{"compound": "trigonal silver aluminium sulfide (AgAlS2)", "space_group": "P3m1", "system": "ε = +2% along [1-100], all other strain components zero", "method": "AM05", "energy relative to the unstrained structure [meV/atom]": 2.672, "uniaxial stress (tension positive) [GPa]": 2.405}
{"compound": "ScAlO3", "space_group": "C2/m", "system": "+1.6% biaxial strain in the (001) plane", "method": "GGA-PBEsol", "energy relative to the unstrained structure [meV/atom]": 5.647, "average in-plane stress (σxx + σyy)/2 (tensile > 0) [GPa]": 5.238}
{"compound": "orthorhombic NiGe", "space_group": "Pnma", "system": "-0.75% uniaxial strain along [100]", "method": "PET-OMat-S (machine-learned potential)", "energy relative to the unstrained structure [meV/atom]": 0.139, "uniaxial stress (tension positive) [GPa]": -0.436}
{"compound": "chalcopyrite beryllium silicon nitride", "system": "uniaxial strain ε = +2.4% along [001]", "method": "PET-OMat-S+D3(BJ) (machine-learned potential)", "energy relative to the unstrained structure [meV/atom]": 4.846, "uniaxial stress (tension positive) [GPa]": 7.900}
{"compound": "L10 AuCu", "space_group": "P4/mmm", "system": "+1% biaxial strain in the (001) plane", "method": "EAM (force field)", "energy relative to the unstrained structure [meV/atom]": 0.444, "average in-plane stress (σxx + σyy)/2 (tensile > 0) [GPa]": 0.458}
{"compound": "MgFeO3", "space_group": "R-3", "system": "-2% biaxial strain in the (0001) plane", "method": "SevenNet-l3i5 (machine-learned potential)", "energy relative to the unstrained structure [meV/atom]": 4.658, "average in-plane stress (σxx + σyy)/2 (tensile > 0) [GPa]": -1.789}
{"compound": "tetragonal TiNiCu", "space_group": "I4mm", "system": "uniaxial strain ε = +2% along [110]", "method": "EAM (force field)", "remark": "doubtful: it relaxed to a cell whose proportions differ from the given one's by over 8%", "energy relative to the unstrained structure [meV/atom]": 1.780, "uniaxial stress (tension positive) [GPa]": 2.209}
{"compound": "tetragonal Cd2ZnN2", "space_group": "I4/mmm", "system": "ε = +1.5% along [110], all other strain components zero", "method": "PET-OMAD-S (machine-learned potential)", "energy relative to the unstrained structure [meV/atom]": 1.455, "uniaxial stress (tension positive) [GPa]": 2.123}
{"compound": "rhombohedral GaAlAsSb", "space_group": "R3m", "system": "shear strain of +3% between the [1-100] and [11-20] directions", "method": "PBE+D3(BJ)", "energy relative to the unstrained structure [meV/atom]": 2.558, "τ_shear [GPa]": 1.149}
{"compound": "monoclinic HgZn3S4", "space_group": "Pm", "system": "under biaxial strain of +1% in the (010) plane", "method": "r2SCAN meta-GGA", "energy relative to the unstrained structure [meV/atom]": 1.653, "average in-plane stress (σxx + σyy)/2 (tensile > 0) [GPa]": 1.255}
{"compound": "tetragonal CdZnO2", "space_group": "P-4m2", "system": "uniaxial strain ε = -1.5% along [100]", "method": "GGA-PBEsol", "energy relative to the unstrained structure [meV/atom]": 0.778, "uniaxial stress (tension positive) [GPa]": -1.212}
{"compound": "cubic selenium (Se)", "space_group": "Pm-3m", "system": "under biaxial strain of +1.2% in the (001) plane", "method": "GGA-PBEsol", "remark": "doubtful", "energy relative to the unstrained structure [meV/atom]": 3.811}
{"compound": "BaPbSn2F8", "system": "ultrathin sheet, -1.5% in-plane biaxial strain", "method": "PBE+D3(BJ)", "energy relative to the unstrained structure [meV/atom]": 2.645, "average in-plane stress (tensile positive) [N/m]": -0.968}
{"compound": "tetragonal HfGeZrTiO8", "space_group": "I-4", "system": "+2.4% (001) biaxial strain, out-of-plane dimension fixed", "method": "PET-MAD-S 1.6+D3(BJ) (machine-learned potential)", "energy relative to the unstrained structure [meV/atom]": 21.31, "average in-plane stress (σxx + σyy)/2 (tensile > 0) [GPa]": 12.96}
{"compound": "HfZrC2", "space_group": "R-3m", "system": "+3% biaxial strain in the (0001) plane, other dimensions held", "method": "PET-MAD-S 1.6 (machine-learned potential)", "energy relative to the unstrained structure [meV/atom]": 36.09, "average in-plane stress (σxx + σyy)/2 (tensile > 0) [GPa]": 14.29}
{"compound": "Ga3Al3As5Sb", "space_group": "P3m1", "system": "-1% biaxial strain in the (0001) plane", "method": "GFN1-xTB (tight binding)", "energy relative to the unstrained structure [meV/atom]": 1.848, "average in-plane stress (σxx + σyy)/2 (tensile > 0) [GPa]": -1.264}
{"compound": "BiSbI6", "system": "sheet, +2% uniaxial strain along a shortest lattice vector, other dimensions held", "method": "GGA-PBE", "energy relative to the unstrained structure [meV/atom]": 0.796, "2D uniaxial stress σ (positive in tension) [N/m]": 0.213}
{"compound": "tetragonal Ti2Nb2VN5", "space_group": "I4mm", "system": "under biaxial strain of +2% in the (100) plane", "method": "BLYP", "remark": "doubtful", "energy relative to the unstrained structure [meV/atom]": 10.48}
{"compound": "In2Ga2AlAs5", "space_group": "R3m", "system": "-1% uniaxial strain along [1-100]", "method": "PET-MAD-S 1.6 (machine-learned potential)", "energy relative to the unstrained structure [meV/atom]": 0.622, "uniaxial stress (tension positive) [GPa]": -0.834}
{"compound": "rhombohedral GaAlAs2", "space_group": "R3m", "system": "under biaxial strain of -2.4% in the (0001) plane", "method": "GFN1-xTB (tight binding)", "energy relative to the unstrained structure [meV/atom]": 11.08, "average in-plane stress (σxx + σyy)/2 (tensile > 0) [GPa]": -3.346}
{"compound": "rhombohedral In4NAs3", "space_group": "R3m", "system": "under biaxial strain of +2.4% in the (10-10) plane", "method": "GFN1-xTB (tight binding)", "energy relative to the unstrained structure [meV/atom]": 6.520, "average in-plane stress (σxx + σyy)/2 (tensile > 0) [GPa]": 1.703}
{"compound": "Zn2InAl3O8", "space_group": "Cm", "system": "-3% biaxial strain in the (100) plane", "method": "MACE-MPA-0 (machine-learned potential)", "energy relative to the unstrained structure [meV/atom]": 21.76, "average in-plane stress (σxx + σyy)/2 (tensile > 0) [GPa]": -11.41}
{"compound": "monoclinic Fe2PtPdNi8", "space_group": "Pm", "system": "ε = -4.5% along [001], all other strain components zero", "method": "EAM (force field)", "energy relative to the unstrained structure [meV/atom]": 21.43, "uniaxial stress (tension positive) [GPa]": -14.10}
{"compound": "tetragonal aluminum thiophosphate (AlPS4)", "space_group": "P-42c", "system": "under biaxial strain of +3% in the (001) plane", "method": "DFT-LDA", "energy relative to the unstrained structure [meV/atom]": 7.220, "average in-plane stress (σxx + σyy)/2 (tensile > 0) [GPa]": 1.778}
{"compound": "HfZrO4", "space_group": "Pmmn", "system": "+2.25% shear strain between [100] and [001]", "method": "PET-MAD-S 1.6 (machine-learned potential)", "energy relative to the unstrained structure [meV/atom]": 0.449, "τ_shear [GPa]": 0.500}
{"compound": "delafossite CuYO2", "space_group": "R-3m", "system": "+2.25% shear strain between [0001] and [1-100]", "method": "GGA-PBEsol", "energy relative to the unstrained structure [meV/atom]": 0.328, "τ_shear [GPa]": 0.309}
{"compound": "rhombohedral InGa3P4", "space_group": "R3m", "system": "under biaxial strain of +2.4% in the (11-20) plane", "method": "GFN1-xTB (tight binding)", "energy relative to the unstrained structure [meV/atom]": 11.54, "average in-plane stress (σxx + σyy)/2 (tensile > 0) [GPa]": 3.242}
{"compound": "hexagonal Be2Mn", "space_group": "P63/mmc", "system": "under biaxial strain of -0.8% in the (0001) plane", "method": "PET-MAD-S 1.6 (machine-learned potential)", "energy relative to the unstrained structure [meV/atom]": 1.511, "average in-plane stress (σxx + σyy)/2 (tensile > 0) [GPa]": -3.713}
{"compound": "orthorhombic SnGeSc2Sb2S8", "space_group": "C222", "system": "+4.5% (001) biaxial strain, out-of-plane dimension fixed", "method": "PET-OMat-S (machine-learned potential)", "energy relative to the unstrained structure [meV/atom]": 32.23, "average in-plane stress (σxx + σyy)/2 (tensile > 0) [GPa]": 4.497}
{"compound": "Fe2Co3Ni", "space_group": "P3m1", "system": "+1.5% biaxial strain in the (11-20) plane", "method": "EAM (force field)", "energy relative to the unstrained structure [meV/atom]": 4.284, "average in-plane stress (σxx + σyy)/2 (tensile > 0) [GPa]": 3.991}
{"compound": "rhombohedral LiNb2AgO6", "space_group": "R32", "system": "uniaxial strain ε = +2% along [0001]", "method": "GGA-PBEsol", "energy relative to the unstrained structure [meV/atom]": 2.332, "uniaxial stress (tension positive) [GPa]": 3.560}
{"compound": "cubic SrTiO3", "space_group": "Pm-3m", "system": "+2.4% uniaxial strain along [111]", "method": "DFT-LDA", "energy relative to the unstrained structure [meV/atom]": 5.732, "uniaxial stress (tension positive) [GPa]": 6.838}